First-principles data

Compound, Case, Functional, Remark, Result
bare monoclinic HfO2(-111), "ordered monolayer of the carboxylic acid C7H6O2 (R-COOH → RCOO* + H*, R = phenyl, H* on a surface anion), 2.29 molecules per nm², 1 per cell", optB88-vdW on rev-vdW-DF2 geometries, not checked against measurements, "reaction energy per molecule (from the uncoated surface and the gas, negative if favourable) -2.89 eV"
bare α-Al2O3(0001), "ordered monolayer of the carboxylic acid C13H10O2 (R-COOH → RCOO* + H*, R = biphenyl-4-yl, H* on a surface anion), 2.56 molecules per nm², 1 per cell", r2SCAN+rVV10 on rev-vdW-DF2 geometries, not checked against measurements, "reaction energy per molecule (from the uncoated surface and the gas, negative if favourable) -2.84 eV"
adsorbate-free Cu(111) surface, "ordered monolayer of the thiol C6HF5S (R-SH → RS* + ½ H2, R = pentafluorophenyl), packing density 3.04 molecules/nm², 1 per supercell", optB88-vdW on rev-vdW-DF2 geometries, not checked against measurements; without the metal adatoms that real thiolates bind, "reaction energy per molecule (from the uncoated surface and the gas, negative if favourable) -1.56 eV"
adsorbate-free Co(0001) surface, "ordered monolayer of the sulfonic acid C12H26O3S (R-SO3H → RSO3* + ½ H2, R = dodecyl), packing density 3.81 molecules/nm², 1 per supercell", rev-vdW-DF2, not checked against measurements, "reaction energy per molecule (from the uncoated surface and the gas, negative if favourable) -2.14 eV; reaction energy per area (from the uncoated surface and the gas, negative if favourable) -8.1 eV/nm²; work function of the uncoated surface 5.22 eV"